Calculations on the reaction O-H* + InMe3 → O-InMe2* + CH4 (first ligand exchange) on α-quartz SiO2(0001) at a geminal silanol density of 9.7 nm⁻² (A = 1.44 nm² per surface cell) with r2SCAN+rVV10 yield a TS distance between the H and C atoms that become bonded of 1.57 Å, a TS distance between the In and O atoms that become bonded of 2.54 Å, a TS bond length of the O–H bond that is cleaved of 1.10 Å, a TS bond length of the In–C bond that is cleaved of 2.37 Å and a minimum possible magnitude of the imaginary frequency at the saddle point of 386 cm⁻¹.
With r2SCAN+rVV10, we obtain for the reaction AsH2C(CH3)3(g) + CH3* → AsHC(CH3)3* + CH4(g) (exchange with a surface group; the molecule's H atom bonds to the surface group's C atom, and the rest of the molecule stays on the surface) at a surface In atom on otherwise clean InP(110) (a neighbouring P bears H, 1.47 nm² cell) a TS distance between the H and C atoms that become bonded of 1.48 Å, a TS bond length of the As–H bond that is cleaved of 1.80 Å, a TS bond length of the In–C bond that is cleaved of 2.36 Å and a minimum possible magnitude of the imaginary frequency at the saddle point of 1128 cm⁻¹.